First-principles data

When FrFeI3 [C2/c] is calculated with r2SCAN+U+rVV10, the principal component of the electric field gradient at the francium site is 6.22 ×10²¹ V/m², the quadrupole asymmetry parameter for francium is 0.20, the principal component of the electric field gradient at the iron site is 18.4 ×10²¹ V/m² and the quadrupole asymmetry parameter for iron is 0.14. When Sc4Bi2O [I4/mmm] is calculated with r2SCAN, the principal component of the electric field gradient at the bismuth site is 7.04 ×10²¹ V/m², the quadrupole asymmetry parameter for bismuth is 0.00, the magnitude of the Bi quadrupole coupling constant is 71.8 MHz, the highest Bi NQR frequency is 12.0 MHz, the principal component of the electric field gradient at the oxygen site is 3.13 ×10²¹ V/m² and the quadrupole asymmetry parameter for oxygen is 0.00. When BaAu(HF2)F4 [P-1] is calculated with r2SCAN, the principal component of the electric field gradient at the barium site is 6.18 ×10²¹ V/m², the quadrupole asymmetry parameter for barium is 0.46, the magnitude of the Ba quadrupole coupling constant is 35.2 MHz, the highest Ba NQR frequency is 18.2 MHz, the principal component of the electric field gradient at the hydrogen site is 0.67 ×10²¹ V/m² and the quadrupole asymmetry parameter for hydrogen is 0.07. We ran r2SCAN on Zr2TiNi3PdAs4 [Pm, #6] and found that its principal component of the electric field gradient at the titanium site is -2.02 ×10²¹ V/m², its quadrupole asymmetry parameter for titanium is 0.38, its magnitude of the Ti quadrupole coupling constant is 12.1 MHz and its highest Ti NQR frequency is 2.54 MHz. We ran r2SCAN on BaMg11Ag [C2/m, #12] and found that its principal component of the electric field gradient at the barium site is 3.66 ×10²¹ V/m², its quadrupole asymmetry parameter for barium is 0.05, its magnitude of the Ba quadrupole coupling constant is 20.9 MHz, its highest Ba NQR frequency is 10.4 MHz, its principal component of the electric field gradient at the silver site is -1.68 ×10²¹ V/m² and its quadrupole asymmetry parameter for silver is 0.51. When Mg5WRh6 [Immm, #71] is calculated with r2SCAN, the principal component of the electric field gradient at the tungsten site is 1.73 ×10²¹ V/m² and the quadrupole asymmetry parameter for tungsten is 0.18. We ran r2SCAN+rVV10 on Cs3CaIn2Br9 [P-3m1, #164] and found that its principal component of the electric field gradient at the calcium site is 0.12 ×10²¹ V/m², its quadrupole asymmetry parameter for calcium is 0.00, its magnitude of the Ca quadrupole coupling constant is 0.120 MHz, its highest Ca NQR frequency is 0.026 MHz, its principal component of the electric field gradient at the indium site is 0.61 ×10²¹ V/m² and its quadrupole asymmetry parameter for indium is 0.00. We ran r2SCAN on Mg4Cu3 [P6/mmm, #191] and found that its principal component of the electric field gradient at the copper site is -4.18 ×10²¹ V/m², its quadrupole asymmetry parameter for copper is 0.86, its magnitude of the Cu quadrupole coupling constant is 22.2 MHz and its highest Cu NQR frequency is 12.4 MHz. We ran r2SCAN on Ti4CoGe [P4/mcc] and found that its principal component of the electric field gradient at the titanium site is 1.96 ×10²¹ V/m², its quadrupole asymmetry parameter for titanium is 0.24, its magnitude of the Ti quadrupole coupling constant is 11.7 MHz, its highest Ti NQR frequency is 2.49 MHz, its principal component of the electric field gradient at the cobalt site is -2.62 ×10²¹ V/m² and its quadrupole asymmetry parameter for cobalt is 0.00. When C8H12FN7O3 [P-1, #2] is calculated with r2SCAN+rVV10, the principal component of the electric field gradient at the fluorine site is 28.5 ×10²¹ V/m² and the quadrupole asymmetry parameter for fluorine is 0.07. When TlHgScF6 [P312, #149] is calculated with r2SCAN, the principal component of the electric field gradient at the thallium site is -0.65 ×10²¹ V/m², the quadrupole asymmetry parameter for thallium is 0.00, the principal component of the electric field gradient at the scandium site is 1.11 ×10²¹ V/m², the quadrupole asymmetry parameter for scandium is 0.00, the magnitude of the Sc quadrupole coupling constant is 5.91 MHz and the highest Sc NQR frequency is 1.27 MHz. We ran r2SCAN on La2IrPdAu [P4/nmm, #129] and found that its principal component of the electric field gradient at the palladium site is 7.29 ×10²¹ V/m², its quadrupole asymmetry parameter for palladium is 0.00, its magnitude of the Pd quadrupole coupling constant is 116 MHz and its highest Pd NQR frequency is 34.9 MHz.